DFT results

## MgCdSi2SbAs3 (P1)
r²SCAN results
ΔEf: -0.24 eV per atom